Calculated properties

Q: What does HSE06 give for the iron aluminum silicide Fe$_{3}$Al$_{2}$Si (P6$_{3}$/mmc)?
A: The N(E) within ~0.4 eV of E$_{F}$ is 0.321 states/eV per atom, the spin polarisation of the electronic states near the Fermi level is -19.98 % and the maximum local spin moment is 2.428 μ_B.

Task: estimate the HISS result for the titanium platinum nickel silicide Ti$_{3}$Pt$_{2}$NiSi$_{3}$ (Imm2).
Answer: theoretical VBM–CBM gap 1.3 eV